Computed values

1. TiGeSb (P4/nmm), r2SCAN structure: PBEsol + Boltzmann transport with a constant mean free path (remark: the same calculation in r2SCAN missed its lab check; so anisotropic that a polycrystal's value can lie far from the mean) apparent carrier density from the size of the mean Hall coefficient at 295 K 1.87 ×10²² cm⁻³, Hall mobility at 295 K per nm of mean free path 1.98 cm²/(V s)
2. TaRhP (Pnma), geometry optimized at the r²SCAN level, axis convention b < a < c: LAK + Boltzmann transport with a constant mean free path (remark: the same calculation in r2SCAN missed its lab check) apparent carrier density from the size of the mean Hall coefficient at 295 K 2.01 ×10²² cm⁻³, Hall mobility at 295 K per nm of mean free path 1.96 cm²/(V s)
3. LaNiSi (I4_1md), r2SCAN-relaxed structure: HSE06 + Boltzmann transport with a constant mean free path (remark: the same calculation in r2SCAN missed its lab check) apparent carrier density from the size of the mean Hall coefficient at 295 K 2.84 ×10²² cm⁻³, Hall mobility at 295 K per nm of mean free path 1.08 cm²/(V s)
4. FeB-type HfSi, r2SCAN-relaxed structure, b < c < a: LAK + Boltzmann transport with a constant mean free path (remark: the same calculation in r2SCAN missed its lab check) apparent carrier density from the size of the mean Hall coefficient at 295 K 0.538 ×10²² cm⁻³, Hall mobility at 295 K per nm of mean free path 3.62 cm²/(V s)
5. LiPtGa2 (Fm-3m), r2SCAN-relaxed structure: LAK + Boltzmann transport with a constant mean free path (remark: the same calculation in r2SCAN missed its lab check) apparent carrier density from the size of the mean Hall coefficient at 295 K 2.99 ×10²² cm⁻³, Hall mobility at 295 K per nm of mean free path 2.04 cm²/(V s)
6. Au2Pb (Fd-3m), r2SCAN-relaxed structure: r2SCAN + Boltzmann transport with a constant mean free path (remark: this method missed its lab check; the bands' parts of the mean Hall coefficient nearly cancel, so unequal scattering could change even its sign) apparent carrier density from the size of the mean Hall coefficient at 295 K 0.306 ×10²² cm⁻³, Hall mobility at 295 K per nm of mean free path 4.80 cm²/(V s)
7. LiRhAl2 (Fm-3m), r2SCAN-relaxed structure: r2SCAN + SOC + Boltzmann transport with a constant mean free path (remark: the same calculation in r2SCAN missed its lab check) apparent carrier density from the size of the mean Hall coefficient at 295 K 10.6 ×10²² cm⁻³, Hall mobility at 295 K per nm of mean free path 0.701 cm²/(V s)
8. Ba4Bi3 (I-43d), r2SCAN-relaxed structure: PBEsol + Boltzmann transport with a constant mean free path (remark: the same calculation in r2SCAN missed its lab check; without dispersion, so weakly bound layers or chains may lie too far apart) apparent carrier density from the size of the mean Hall coefficient at 295 K 0.431 ×10²² cm⁻³, Hall mobility at 295 K per nm of mean free path 3.21 cm²/(V s)
9. Ni5Ge3 (C2/c), r2SCAN-relaxed structure, c < b < a: PBEsol + Boltzmann transport with a constant mean free path (remark: the same calculation in r2SCAN missed its lab check) apparent carrier density from the size of the mean Hall coefficient at 295 K 11.6 ×10²² cm⁻³, Hall mobility at 295 K per nm of mean free path 0.388 cm²/(V s)
10. YNi12B6 (R-3m), r2SCAN-relaxed structure: PBEsol + Boltzmann transport with a constant mean free path (remark: the same calculation in r2SCAN missed its lab check) apparent carrier density from the size of the mean Hall coefficient at 295 K 20.3 ×10²² cm⁻³, Hall mobility at 295 K per nm of mean free path 0.225 cm²/(V s)
11. Lu2Cu2In (P4/mbm), r2SCAN-relaxed structure: PBEsol + Boltzmann transport with a constant mean free path (remark: the same calculation in r2SCAN missed its lab check; so anisotropic that a polycrystal's value can lie far from the mean) apparent carrier density from the size of the mean Hall coefficient at 295 K 5.19 ×10²² cm⁻³, Hall mobility at 295 K per nm of mean free path 0.981 cm²/(V s)
12. alpha-Ti (P6_3/mmc), r2SCAN-relaxed structure: HSE06 + Boltzmann transport with a constant mean free path (remark: the same calculation in r2SCAN missed its lab check; the lattice has imaginary phonons at 295 K in one or more functionals) apparent carrier density from the size of the mean Hall coefficient at 295 K 4.29 ×10²² cm⁻³, Hall mobility at 295 K per nm of mean free path 1.09 cm²/(V s)
13. YNiAl (P-62m), r2SCAN-relaxed structure: HSE06 + Boltzmann transport with a constant mean free path (remark: the same calculation in r2SCAN missed its lab check; so anisotropic that a polycrystal's value can lie far from the mean) apparent carrier density from the size of the mean Hall coefficient at 295 K 7.88 ×10²² cm⁻³, Hall mobility at 295 K per nm of mean free path 0.647 cm²/(V s)
14. rock-salt ZrN (Fm-3m), r2SCAN structure: PBEsol + Boltzmann transport with a constant mean free path (remark: the same calculation in r2SCAN missed its lab check) apparent carrier density from the size of the mean Hall coefficient at 295 K 5.06 ×10²² cm⁻³, Hall mobility at 295 K per nm of mean free path 1.85 cm²/(V s)
15. LaRh (Cmcm), r2SCAN-relaxed structure, a < c < b: PBEsol + Boltzmann transport with a constant mean free path (remark: the same calculation in r2SCAN missed its lab check) apparent carrier density from the size of the mean Hall coefficient at 295 K 1.54 ×10²² cm⁻³, Hall mobility at 295 K per nm of mean free path 1.54 cm²/(V s)
16. Mg3Pt2Al (Fd-3m), r2SCAN-relaxed structure: HSE06 + Boltzmann transport with a constant mean free path (remark: the same calculation in r2SCAN missed its lab check) apparent carrier density from the size of the mean Hall coefficient at 295 K 23.0 ×10²² cm⁻³, Hall mobility at 295 K per nm of mean free path 0.148 cm²/(V s)
17. Li2AgSn (F-43m), r2SCAN-relaxed structure: r2SCAN + SOC + Boltzmann transport with a constant mean free path (remark: the same calculation in r2SCAN missed its lab check) apparent carrier density from the size of the mean Hall coefficient at 295 K 2.50 ×10²² cm⁻³, Hall mobility at 295 K per nm of mean free path 2.01 cm²/(V s)
18. SnTa3S6 (P6_3/mcm), r2SCAN-relaxed structure: LAK + Boltzmann transport with a constant mean free path (remark: the same calculation in r2SCAN missed its lab check; so anisotropic that a polycrystal's value can lie far from the mean) apparent carrier density from the size of the mean Hall coefficient at 295 K 0.507 ×10²² cm⁻³, Hall mobility at 295 K per nm of mean free path 3.23 cm²/(V s)
19. CaHgSn (P6_3mc), r2SCAN-relaxed structure: PBEsol + Boltzmann transport with a constant mean free path (remark: the same calculation in r2SCAN missed its lab check; so anisotropic that a polycrystal's value can lie far from the mean) apparent carrier density from the size of the mean Hall coefficient at 295 K 0.168 ×10²² cm⁻³, Hall mobility at 295 K per nm of mean free path 6.21 cm²/(V s)
20. Zr2TlC (P63/mmc), r2SCAN structure: r2SCAN + Boltzmann transport with a constant mean free path (remark: this method missed its lab check; so anisotropic that a polycrystal's value can lie far from the mean) apparent carrier density from the size of the mean Hall coefficient at 295 K 0.526 ×10²² cm⁻³, Hall mobility at 295 K per nm of mean free path 5.47 cm²/(V s)
21. LiGe (I4_1/a), r2SCAN-relaxed structure: LAK + Boltzmann transport with a constant mean free path (remark: the same calculation in r2SCAN missed its lab check; its Fermi surface is small, so slight doping could change this greatly) apparent carrier density from the size of the mean Hall coefficient at 295 K 0.0422 ×10²² cm⁻³, Hall mobility at 295 K per nm of mean free path 4.45 cm²/(V s)
22. LuNi4B (P6/mmm), r2SCAN-relaxed structure: HSE06 + Boltzmann transport with a constant mean free path (remark: the same calculation in r2SCAN missed its lab check; so anisotropic that a polycrystal's value can lie far from the mean) apparent carrier density from the size of the mean Hall coefficient at 295 K 4.69 ×10²² cm⁻³, Hall mobility at 295 K per nm of mean free path 0.820 cm²/(V s)
23. PtHg2 (P4/mmm), r2SCAN-relaxed structure: LAK + Boltzmann transport with a constant mean free path (remark: the same calculation in r2SCAN missed its lab check; the lattice has imaginary phonons at 295 K in one or more functionals; the mean Hall coefficient's sign depends on the scattering that is assumed) apparent carrier density from the size of the mean Hall coefficient at 295 K 41.1 ×10²² cm⁻³, Hall mobility at 295 K per nm of mean free path 0.114 cm²/(V s)
24. PbNbS2 (P6_3/mmc), r2SCAN-relaxed structure: r2SCAN + Boltzmann transport with a constant mean free path (remark: this method missed its lab check; so anisotropic that a polycrystal's value can lie far from the mean) apparent carrier density from the size of the mean Hall coefficient at 295 K 0.629 ×10²² cm⁻³, Hall mobility at 295 K per nm of mean free path 4.21 cm²/(V s)
25. CaAuIn2 (Cmcm), r2SCAN structure, axes a < c < b: HSE06 + Boltzmann transport with a constant mean free path (remark: the same calculation in r2SCAN missed its lab check) apparent carrier density from the size of the mean Hall coefficient at 295 K 6.97 ×10²² cm⁻³, Hall mobility at 295 K per nm of mean free path 0.441 cm²/(V s)
26. Mg2Ir5GaB2 (P4/mbm), r2SCAN-relaxed structure: HSE06 + Boltzmann transport with a constant mean free path (remark: the same calculation in r2SCAN missed its lab check) apparent carrier density from the size of the mean Hall coefficient at 295 K 2.50 ×10²² cm⁻³, Hall mobility at 295 K per nm of mean free path 1.37 cm²/(V s)
27. YCu (Pm-3m), r2SCAN-relaxed structure: r2SCAN + SOC + Boltzmann transport with a constant mean free path (remark: the same calculation in r2SCAN missed its lab check) apparent carrier density from the size of the mean Hall coefficient at 295 K 5.30 ×10²² cm⁻³, Hall mobility at 295 K per nm of mean free path 1.04 cm²/(V s)
28. filled skutterudite LaOs4P12 (Im-3), r2SCAN structure: r2SCAN + Boltzmann transport with a constant mean free path (remark: this method missed its lab check) apparent carrier density from the size of the mean Hall coefficient at 295 K 0.695 ×10²² cm⁻³, Hall mobility at 295 K per nm of mean free path 2.06 cm²/(V s)
29. GeP3 (R-3m), r2SCAN-relaxed structure: r2SCAN + SOC + Boltzmann transport with a constant mean free path (remark: the same calculation in r2SCAN missed its lab check) apparent carrier density from the size of the mean Hall coefficient at 295 K 2.81 ×10²² cm⁻³, Hall mobility at 295 K per nm of mean free path 1.01 cm²/(V s)
30. Ca2In (Pnma), geometry optimized at the r²SCAN level, axis convention b < a < c: PBEsol + Boltzmann transport with a constant mean free path (remark: the same calculation in r2SCAN missed its lab check) apparent carrier density from the size of the mean Hall coefficient at 295 K 1.41 ×10²² cm⁻³, Hall mobility at 295 K per nm of mean free path 1.21 cm²/(V s)
31. Y2Mo3Si4 (P2_1/c), DFT-r2SCAN optimised structure, c_0 < a_0 < b_0: r2SCAN + SOC + Boltzmann transport with a constant mean free path (remark: the same calculation in r2SCAN missed its lab check) apparent carrier density from the size of the mean Hall coefficient at 295 K 0.421 ×10²² cm⁻³, Hall mobility at 295 K per nm of mean free path 2.71 cm²/(V s)
32. TaNiP2 (Pnma), geometry optimized at the r²SCAN level, axis convention b < a < c: LAK + Boltzmann transport with a constant mean free path (remark: the same calculation in r2SCAN missed its lab check) apparent carrier density from the size of the mean Hall coefficient at 295 K 1.05 ×10²² cm⁻³, Hall mobility at 295 K per nm of mean free path 2.31 cm²/(V s)